{"compound": "Bi2SeTe2", "system": "sheet", "method": "PET-OMat-S (machine-learned potential)", "remark": "doubtful: it includes the strain energy of another functional's geometry", "formation energy [eV per atom]": -0.26}
{"compound": "ZrTiN2", "space_group": "C2/m", "method": "DFT-PBE", "remark": "doubtful: it includes the strain energy of another functional's geometry", "formation energy [eV per atom]": -1.70}
{"compound": "monoclinic Hf2CoP", "space_group": "#11", "method": "DFT-PBEsol", "remark": "doubtful: it includes the strain energy of another functional's geometry", "formation energy [eV per atom]": -0.99}
{"compound": "trigonal MgSn2I3Br3", "space_group": "#157", "system": "1/1 superlattice", "method": "PBEsol+D3(BJ)", "remark": "doubtful: it includes the strain energy of another functional's geometry", "formation energy [eV per atom]": -1.17}
{"compound": "hexagonal TaMoSe2S2", "space_group": "#187", "system": "2/2 superlattice", "method": "optB88-vdW", "remark": "doubtful: it includes the strain energy of another functional's geometry", "formation energy [eV per atom]": -0.88}
{"compound": "tetragonal Ag2CuAl", "space_group": "#123", "method": "DFT-PBEsol", "remark": "doubtful: it includes the strain energy of another functional's geometry", "formation energy [eV per atom]": -0.06}
{"compound": "Re3Ir", "space_group": "I4/mmm", "method": "PET-OMat-S (machine-learned potential)", "formation energy [eV per atom]": -0.08}
{"compound": "InGaSbBi", "space_group": "R3m", "system": "1 + 1 superlattice", "method": "PBE+D3", "remark": "doubtful: it includes the strain energy of another functional's geometry", "formation energy [eV per atom]": -0.02}
{"compound": "tetragonal CoNiAl2", "space_group": "#123", "method": "PET-OMat-S (machine-learned potential)", "formation energy [eV per atom]": -0.62}
{"compound": "tetragonal ordered YTa0.5Nb0.5O4", "space_group": "#115", "system": "1/1 superlattice", "method": "MACE-MPA-0 (machine-learned potential)", "formation energy [eV per atom]": -3.27}
{"compound": "orthorhombic ordered CsI0.5Br0.5", "space_group": "#51", "system": "2/2 superlattice", "method": "DFT-PBEsol", "formation energy [eV per atom]": -1.81}
{"compound": "HfGeSi", "space_group": "F222", "method": "PET-OMat-S (machine-learned potential)", "formation energy [eV per atom]": -0.44}
{"compound": "Ge2SSe", "space_group": "Pmc21", "method": "rVV10", "formation energy [eV per atom]": -0.34}
{"compound": "HfZrTi2Si2Ge2", "space_group": "Pm", "system": "1 + 1 superlattice", "method": "DFT-PBE", "formation energy [eV per atom]": -0.73}
{"compound": "orthorhombic InBAl2Sb2AsP", "space_group": "#25", "system": "1/1 superlattice", "method": "MACE-MPA-0 (machine-learned potential)", "formation energy [eV per atom]": -0.01}
{"compound": "CdMgZn2Se2S2", "space_group": "P3m1", "system": "2 + 2 superlattice", "method": "PET-OMat-S+D3(BJ) (machine-learned potential)", "formation energy [eV per atom]": -0.84}
{"compound": "Cd3ZnTeSSe2", "space_group": "Pm", "system": "1 + 1 superlattice", "method": "DFT-PBEsol", "remark": "doubtful: the cells may differ in a second way, such as a distortion that only some of them made, so their differences needn't come from the stated change", "formation energy [eV per atom]": -0.55}
{"compound": "VS2", "space_group": "I-42d", "method": "MACE-MPA-0 (machine-learned potential)", "formation energy [eV per atom]": -0.62}
{"compound": "CuPt-ordered Ga2SbAs", "space_group": "R3m", "method": "DFT-PBEsol", "formation energy [eV per atom]": -0.18}
{"compound": "monoclinic Ga3SbPAs", "space_group": "#6", "system": "2/2 superlattice", "method": "PBEsol+D3(BJ)", "formation energy [eV per atom]": -0.19}
{"compound": "tetragonal MnCoPtNi", "space_group": "#99", "method": "DFT-PBEsol", "formation energy [eV per atom]": -0.02}
{"compound": "tetragonal YPtZn", "space_group": "#107", "method": "DFT-PBEsol", "formation energy [eV per atom]": -0.75}
{"compound": "hexagonal MgPtHgSi", "space_group": "#186", "method": "DFT-PBE", "formation energy [eV per atom]": -0.34}
{"compound": "hexagonal SrGe2", "space_group": "#191", "method": "DFT (r2SCAN)", "remark": "doubtful: it includes the strain energy of another functional's geometry", "formation energy [eV per atom]": -0.46}
{"compound": "Cd2ZnSe3", "space_group": "P3m1", "method": "PET-OMAD-S (machine-learned potential)", "formation energy [eV per atom]": -0.58}
{"compound": "ZrNiGe half-Heusler", "method": "PET-OMat-S (machine-learned potential)", "formation energy [eV per atom]": -0.77}
{"compound": "trigonal CrFeCN", "space_group": "#156", "system": "1/1 superlattice", "method": "PET-OMat-S (machine-learned potential)", "formation energy [eV per atom]": 0.03}
{"compound": "rhombohedral ordered In0.5Al0.25Ga0.25Sb", "space_group": "#160", "system": "2/2 superlattice", "method": "DFT-PBE", "formation energy [eV per atom]": -0.12}
{"compound": "GeBi2Te4", "system": "free-standing 2D crystal", "method": "PET-OMat-S (machine-learned potential)", "remark": "doubtful: it includes the strain energy of another functional's geometry", "formation energy [eV per atom]": -0.18}
{"compound": "orthorhombic La4Sb2F4BrCl", "space_group": "#25", "system": "2/2 superlattice", "method": "SevenNet-0 (machine-learned potential)", "formation energy [eV per atom]": -2.65}
{"compound": "monoclinic TaTiNb2Re4", "space_group": "#10", "system": "1/1 superlattice", "method": "MACE-MPA-0 (machine-learned potential)", "formation energy [eV per atom]": -0.21}
{"compound": "cubic La4SbBi3", "space_group": "#221", "method": "DFT-PBE", "formation energy [eV per atom]": -1.12}